Calculated properties

compound & case & method & remark & result \\
\hline
amorphous GaZnO_x (Ga/Zn = 1/1) & Ga atom (neighbours O at 1.93, 1.94, 1.99 and 2.11 Å; H at 1.55 Å; nearest metal Ga at 2.83 Å; 1.55 Å from the defect) at interstitial H (charge -1; as H on metal; nearest metals Ga at 1.5 Å, Zn at 2.1 Å, Ga at 2.7 Å, Zn at 2.9 Å and Ga at 3.1 Å) & HSE06 on r2SCAN geometries & such values missed their lab check; a learned potential made the glass; usually not the lowest form at this charge & quadrupole coupling C_Q of ⁷¹Ga -36.9 MHz; field-gradient asymmetry η 0.27 \\
amorphous 4:1:1 indium-gallium-zinc oxide & Ga atom (bonded to 5 O; 3.02 Å from the defect) at an O vacancy with one H 4.1 Å away (charge -1; as H on metal; the missing O was bonded to 3 In and 1 Ga; the metals nearest to the vacant site are In at 1.6 Å, In at 1.7 Å, In at 2.5 Å, In at 3.3 Å and In at 3.4 Å) & HSE06 on r2SCAN geometries & such values missed their lab check; a learned potential made the glass; it may ionize in a larger cell; metals trap two of the electrons, and in HSE06 such forms are almost never as stable as charge +1; the sign means little, as η is near 1 & quadrupole coupling C_Q of ⁷¹Ga 6.0 MHz \\
amorphous 3:2:1 indium-gallium-zinc oxide & Ga atom (bonded to 4 O at 1.81 to 1.88 Å) (the higher in coupling of 2 such), defect-free, quenched sample 4 & r2SCAN & such values missed their lab check; a learned potential made the glass & quadrupole coupling C_Q of ⁷¹Ga 12.7 MHz; field-gradient asymmetry η 0.55 \\
amorphous InGaO_x (In/Ga = 1/5) & Ga atom (bonded to 5 O at 1.92 to 2.03 Å), defect-free, quenched sample 6 & r2SCAN & such values missed their lab check; a learned potential made the glass; the sign means little, as η is near 1 & quadrupole coupling C_Q of ⁷¹Ga 16.7 MHz; field-gradient asymmetry η 0.93 \\
amorphous 2:3:1 indium-gallium-zinc oxide & Ga atom (bonded to 4 O at 1.84 to 1.92 Å) (the lower in coupling of 2 such), defect-free, quenched sample 6 & HSE06 on r2SCAN geometries & such values missed their lab check; a learned potential made the glass & quadrupole coupling C_Q of ⁷¹Ga 20.6 MHz \\
amorphous InGaZnO4 & Ga atom (bonded to 4 O; 3.34 Å from the defect) at interstitial H (charge -1; as H on metal; nearest metals Ga at 1.7 Å, Zn at 1.7 Å, Zn at 2.7 Å, Ga at 3.3 Å and Ga at 3.3 Å) & r2SCAN & such values missed their lab check; a learned potential made the glass; usually not the lowest form at this charge; includes a lasting rearrangement of the glass & quadrupole coupling C_Q of ⁷¹Ga -12.4 MHz; field-gradient asymmetry η 0.63 \\
amorphous In-Ga-Zn oxide (In:Ga:Zn = 1:3:2) & Ga atom (bonded to 4 O; 3.87 Å from the defect) at an O vacancy with one H 3.8 Å away (charge -1; as H on metal; the missing O was bonded to 3 Ga; the metals nearest to the vacant site are Ga at 1.4 Å, In at 2.1 Å, Zn at 2.4 Å, Ga at 3.3 Å and Ga at 3.4 Å) & r2SCAN & such values missed their lab check; a learned potential made the glass; metals trap two of the electrons, and in HSE06 such forms are almost never as stable as charge +1 & quadrupole coupling C_Q of ⁷¹Ga 10.9 MHz; field-gradient asymmetry η 0.71 \\
amorphous InGaO_x (In/Ga = 1/2) & Ga atom (bonded to 5 O at 1.84 to 2.19 Å), defect-free, quenched sample 7 & HSE06 on r2SCAN geometries & such values missed their lab check; a learned potential made the glass & quadrupole coupling C_Q of ⁷¹Ga 37.2 MHz \\
amorphous Ga2O3 & Ga atom (bonded to 4 O; 3.27 Å from the defect) at an O vacancy (charge 0; the missing O was bonded to 3 Ga; nearest metals Ga at 1.6 Å, Ga at 1.8 Å, Ga at 2.1 Å, Ga at 3.1 Å and Ga at 3.3 Å) & HSE06 on r2SCAN geometries & such values missed their lab check; a learned potential made the glass & quadrupole coupling C_Q of ⁷¹Ga 18.6 MHz \\
amorphous 1:4:1 indium-gallium-zinc oxide & Ga atom (bonded to 4 O; 3.58 Å from the defect) at an O vacancy (charge +2; the missing O was bonded to 2 Ga and 1 Zn; nearest metals Ga at 2.1 Å, Ga at 2.4 Å, Ga at 2.8 Å, Ga at 3.0 Å and Zn at 3.2 Å) & HSE06 on r2SCAN geometries & such values missed their lab check; a learned potential made the glass & quadrupole coupling C_Q of ⁷¹Ga 17.6 MHz \\
amorphous Ga-Zn oxide (Ga:Zn = 2:1) & Ga atom (bonded to 5 O; 3.50 Å from the defect) at an O vacancy (charge 0; the missing O was bonded to 2 Ga and 1 Zn; nearest metals Ga at 1.4 Å, Zn at 1.7 Å, Ga at 1.8 Å, Zn at 3.3 Å and Ga at 3.5 Å) & r2SCAN & such values missed their lab check; a learned potential made the glass & quadrupole coupling C_Q of ⁷¹Ga 16.7 MHz; field-gradient asymmetry η 0.59 \\
amorphous InGaO_x (In/Ga = 1/1) & Ga atom (bonded to 4 O; 3.06 Å from the defect) at interstitial H (charge -1; as a hydroxyl; nearest metals Ga at 2.3 Å, Ga at 2.6 Å, In at 2.6 Å, In at 2.9 Å and Ga at 3.1 Å) & LAK on r2SCAN geometries & such values missed their lab check; a learned potential made the glass; metals trap two of the electrons, and in HSE06 such forms are almost never as stable as charge +1; includes a lasting rearrangement of the glass & quadrupole coupling C_Q of ⁷¹Ga 18.2 MHz \\
amorphous In-Ga-Zn oxide (In:Ga:Zn = 2:1:1) & Ga atom (bonded to 4 O; 3.14 Å from the defect) at interstitial H (charge -1; as a hydroxyl; nearest metals Ga at 2.4 Å, In at 2.5 Å, Ga at 2.7 Å, Zn at 2.7 Å and In at 2.7 Å) & HSE06 on r2SCAN geometries & such values missed their lab check; a learned potential made the glass; metals trap two of the electrons, and in HSE06 such forms are almost never as stable as charge +1; includes a lasting rearrangement of the glass & quadrupole coupling C_Q of ⁷¹Ga -16.7 MHz \\
amorphous 1:2:1 indium-gallium-zinc oxide & Ga atom (bonded to 4 O; 2.46 Å from the defect) at interstitial H (charge +1; as a hydroxyl; nearest metals Ga at 2.5 Å, In at 2.7 Å, In at 3.0 Å, Zn at 3.0 Å and Ga at 3.1 Å) & r2SCAN & such values missed their lab check; a learned potential made the glass & quadrupole coupling C_Q of ⁷¹Ga 10.8 MHz; field-gradient asymmetry η 0.80 \\
amorphous GaZnO_x (Ga/Zn = 1/2) & Ga atom (bonded to 4 O; 3.36 Å from the defect) at an O vacancy (charge +2; the missing O was bonded to 2 Ga and 1 Zn; nearest metals Zn at 2.8 Å, Ga at 2.9 Å, Ga at 3.0 Å, Zn at 3.0 Å and Ga at 3.3 Å) & LAK on r2SCAN geometries & such values missed their lab check; a learned potential made the glass; includes a lasting rearrangement of the glass & quadrupole coupling C_Q of ⁷¹Ga -22.2 MHz \\
amorphous InGaO_x (In/Ga = 2/1) & Ga atom (neighbours O at 1.87, 1.91, 1.96 and 2.24 Å; H at 1.64 Å; nearest metal Ga at 2.81 Å; 1.64 Å from the defect) at an O vacancy holding one H (charge +1; as H on metal; the missing O was bonded to 2 In and 2 Ga; nearest metals Ga at 1.8 Å, In at 2.2 Å, Ga at 2.3 Å, In at 2.4 Å and Ga at 3.4 Å) & r2SCAN & such values missed their lab check; a learned potential made the glass; the structure isn't a minimum in HSE06; the sign means little, as η is near 1 & quadrupole coupling C_Q of ⁷¹Ga 18.7 MHz; field-gradient asymmetry η 0.95 \\
amorphous GaZnO_x (Ga/Zn = 5/1) & Ga atom (bonded to 5 O at 1.86 to 2.04 Å) (the higher in coupling of 2 such), defect-free, quenched sample 8 & HSE06 on r2SCAN geometries & such values missed their lab check; a learned potential made the glass & quadrupole coupling C_Q of ⁷¹Ga 12.6 MHz \\
amorphous 3:1:1 indium-gallium-zinc oxide & Ga atom (bonded to 4 O and 1 H; to 4 O without the defect; 2.04 Å from the defect) at an O vacancy with one H 2.8 Å away (charge -1; as H on metal; the missing O was bonded to 3 In; the metals nearest to the vacant site are In at 1.6 Å, In at 1.8 Å, In at 2.3 Å, In at 3.2 Å and Ga at 3.6 Å) & LAK on r2SCAN geometries & such values missed their lab check; a learned potential made the glass; it may ionize in a larger cell; metals trap two of the electrons, and in HSE06 such forms are almost never as stable as charge +1 & quadrupole coupling C_Q of ⁷¹Ga 16.5 MHz \\
amorphous 1:3:6 indium-gallium-zinc oxide & Ga atom (bonded to 4 O; to 5 O without the defect; 3.36 Å from the defect) at interstitial H (charge -1; as a hydroxyl; nearest metals Zn at 2.5 Å, Zn at 2.6 Å, In at 2.7 Å, In at 2.8 Å and In at 3.1 Å) & r2SCAN & such values missed their lab check; a learned potential made the glass; metals trap two of the electrons, and in HSE06 such forms are almost never as stable as charge +1 & quadrupole coupling C_Q of ⁷¹Ga -15.0 MHz; field-gradient asymmetry η 0.83 \\
amorphous 3:1:2 indium-gallium-zinc oxide & Ga atom (with a share of the trapped electrons; neighbours O at 1.90, 1.91 and 1.92 Å; nearest metal In at 2.63 Å; 1.53 Å from the defect) at an O vacancy with one H 2.8 Å away (charge -1; as H on metal; the missing O was bonded to 1 In, 1 Ga and 2 Zn; the metals nearest to the vacant site are Ga at 1.5 Å, In at 1.8 Å, Zn at 2.7 Å, Zn at 2.9 Å and Zn at 3.0 Å) & r2SCAN & such values missed their lab check; a learned potential made the glass; it may ionize in a larger cell; metals trap two of the electrons, and in HSE06 such forms are almost never as stable as charge +1 & quadrupole coupling C_Q of ⁷¹Ga -22.2 MHz; field-gradient asymmetry η 0.59 \\
amorphous GaZnO_x (Ga/Zn = 1/5) & Ga atom (bonded to 4 O; 3.02 Å from the defect) at interstitial H (charge -1; as a hydroxyl; nearest metals Zn at 2.5 Å, Zn at 2.5 Å, Zn at 2.8 Å, Zn at 2.9 Å and Ga at 3.0 Å) & LAK on r2SCAN geometries & such values missed their lab check; a learned potential made the glass; metals trap two of the electrons, and in HSE06 such forms are almost never as stable as charge +1; includes a lasting rearrangement of the glass & quadrupole coupling C_Q of ⁷¹Ga 17.6 MHz \\
amorphous InGaO_x (In/Ga = 3/1) & Ga atom (bonded to 5 O at 1.86 to 2.01 Å), defect-free, quenched sample 5 & r2SCAN & such values missed their lab check; a learned potential made the glass & quadrupole coupling C_Q of ⁷¹Ga 7.9 MHz; field-gradient asymmetry η 0.69 \\